Computed values

formula  space group  case  theory  remark  surface energy [J m⁻²]
tetragonal As4HgMgSi2(101)  I-4  -  DFT (r2SCAN)  may be polar  0.75
monoclinic AsCsF4(10-1)  P21  -  DFT (r2SCAN)  -  0.15
rhombohedral Al2CoFe4(10-17)  R-3m  -  DFT (r2SCAN)  -  2.21
monoclinic In2S7SnSr2(100)  P21/m  -  r2SCAN+rVV10  -  0.61
tetragonal Ba2BiO4(101)  I4/mmm  -  DFT (r2SCAN)  -  0.45
monoclinic ordered Sc0.25Al0.75N(010)  Cm  -  DFT (r2SCAN)  -  1.89
orthorhombic MgO4PtZn(101)  Imma  -  DFT (r2SCAN)  -  1.38
tetragonal BiZr3(110)  I-4  -  DFT (r2SCAN)  -  1.22
tetragonal Fe3NbNi12(101)  P4/mmm  -  DFT (r2SCAN)  -  2.72
8H-Ba2CrO6Ta(10-10)  -  -  r2SCAN+U  -  1.33
orthorhombic CaIn3Ni(212)  Pnma  non-spin-polarized  DFT (r2SCAN)  -  0.82
CGaTi2 MAX phase(0001)  -  -  DFT (r2SCAN)  -  2.27
cubic Hf4IrOs3(321)  Im-3m  -  DFT (r2SCAN)  -  2.57
orthorhombic AsMgPSn(211)  I212121  -  DFT (r2SCAN)  -  0.79
TbMoO4Cl  C2/m  (110) surface  DFT (r2SCAN)  -  0.50
cubic B3N6NaSr4(110)  Im-3m  -  DFT (r2SCAN)  may be polar  1.33
tetragonal Ca2Ga2H2O8Si(110)  I-42m  -  r2SCAN+rVV10  -  1.34
cubic Mn3Si(210)  Pm-3n  -  DFT (r2SCAN)  -  1.53
monoclinic O6PSrV(120)  P21/c  -  DFT (r2SCAN)  -  0.68
rhombohedral Al2CN2Ti5(01-15)  R-3m  -  DFT (r2SCAN)  -  2.02
triclinic Cu3Li2(100)  P-1  -  DFT (r2SCAN)  -  0.88
In3AsS6  P-1  (010) surface  r2SCAN+rVV10  -  0.35
cubic OSbSc3(211)  Pm-3m  -  r2SCAN+rVV10  -  1.10
cubic ordered ZnSe0.75S0.25(210)  P-43m  -  DFT (r2SCAN)  -  0.77